Calculations on the gas-phase reaction CoCp2 + Si(OCH3)(OSiH3)3 → Co(CH3O)Cp + Si(OSiH3)3(cyclo[CHCHCHCHCH]) (second reactant: a molecular model of a methoxy group; surface modeled: silica) with ωB97X-D3(BJ) yield a Co–C interatomic distance for the bond that reacts in the first reactant of 2.08 angstrom, a Co–C Mayer bond order in the first reactant (reacting bond) of 2.18, a Co partial charge in the first reactant (Hirshfeld scheme) of 0.12 e, a d(Si–O) of the reacting bond in the second reactant of 1.62 angstrom, a Mayer's bond order for the reacting silicon-oxygen bond in the second-listed reactant of 1.24 and a reaction-site Si charge in the second reactant from Hirshfeld population analysis of 0.6 e.